DFT results

trigonal CdZn3O4 [P3m1, No. 156], neutral oxygen vacancy (site 1 of 4), 32-atom cell, from the pure elements by DFT (PBE) => formation energy 3.76 eV
Ga8Se5S3, two-dimensional crystal by r2SCAN+D3(BJ) (remark: doubtful) => ionization energy 6.30 eV
Y2C, (11-20) film, about 7 Å thick, with La for the outermost Y by DFT (PBEsol) => work function 2.40 eV
tetragonal Ru4Pb4O13 [I-4m2, No. 119], neutral oxygen vacancy (site 1 of 3), 42-atom cell, from the pure elements by DFT (PBE) (remark: doubtful: it includes the strain energy of another functional's geometry) => formation energy 3.54 eV
cubic Si4GeC3 [P-43m, No. 215] by DFT (PBEsol) => lattice constant a 4.666 Å
HgMg3S2Te2 [P3m1], (11-20) surface, 10.8 Å film by WC => ionization energy 5.27 eV
zinc-blende SiC, (110) surface, 15.4 Å film, hydrogen-capped by DFT (PBE) => ionization energy 5.06 eV
Cd3ZnS2Se2 [R3m], (11-20) surface, 10.3 Å film by DFT (PBEsol) => mean distance to the nearest neighbour 2.461 Å, distance between the film's outermost nuclei 9.103 Å, shortest distance between two atoms 2.250 Å
rhombohedral BeGePAs [R3m, No. 160] by DFT (PBEsol) => density of states within about 0.4 eV of the Fermi level 0.101 states/eV per atom
monoclinic WMoTe4 [Cm, No. 8], two-dimensional crystal, 1 layer by HSE06@PBE => calculated band gap 1.55 eV
monoclinic Y6ScGaN8 [C2/m, No. 12], oxygen substitutional on nitrogen (site 3 of 4), 6.25% O by DFT (PBEsol) => calculated widest gap near the Fermi level 0.350 eV, calculated gap between filled and empty levels 0.000 eV
cubic ScIn3N4 [Pm-3m, No. 221] by DFT (PBEsol) => calculated band gap 0.00 eV
trigonal InGaSeTe [P3m1, No. 156], phosphorus substitutional on tellurium (next to 3 In), 12.5% P by PBE+D3(BJ) => calculated gap between filled and empty levels 0.000 eV
monoclinic HfSnS2Se2 [Pm, No. 6] by DFT-LDA => formation energy -0.91 eV/atom
VW2Si6 [Fmmm], (001) surface, 13.6 Å film by WC (remark: doubtful: it includes the strain energy of another functional's geometry) => surface energy 2.58 J/m2
monoclinic WMoS2Se2 [Cm, No. 8], two-dimensional crystal, 2 layers by DFT-LDA (remark: doubtful) => electron affinity 4.16 eV
monoclinic LaYAg2W4O16 [C2, No. 5] by DFT (PBEsol) (remark: doubtful) => hole mass (harmonic mean over directions) 3.111 m_e
rhombohedral Ba2CuO2Cl [R-3m, No. 166], neutral copper vacancy, 24-atom cell by DFT (PBEsol) => net spin moment of the cell 1 μB, largest spin moment on one atom 0.155 μB
MgCl2 [Pmma], sheet, 1 layer by r2SCAN+D3(BJ) => ionization energy 7.91 eV
monoclinic InGa2AlP4 [Cm, No. 8], (010) surface, 5.9 Å film by PBE0@PBE => calculated smallest direct gap 2.024 eV
HfTaSe4 [P2/m], sheet, 1 layer by DFT-LDA => density of states within about 0.2 eV of the Fermi level 0.399 states/eV per atom
monoclinic Mo2S3Se [P2_1/m, No. 11], two-dimensional crystal, 2 layers by r2SCAN+rVV10 => mean electron effective mass 0.50 m_e
tetragonal TiNbCN [P4/mmm, No. 123], (110) surface, 8.7 Å film by DFT (PBEsol) => mean distance to the nearest neighbour 2.076 Å, distance between the film's outermost nuclei 6.738 Å, shortest distance between two atoms 1.981 Å
cubic CsI [Fm-3m, No. 225], (001) surface, 11.7 Å film by DFT (PBE) => surface energy 0.10 J/m2